Calculated properties

When EuMg2Sb2 (#164) is calculated with RPBE, the enthalpy of formation is -0.7 eV per atom.
We ran HSE06, corrected for spin-orbit coupling on CaTa2O6 (#62) and found that its enthalpy of formation is -3.1 eV per atom.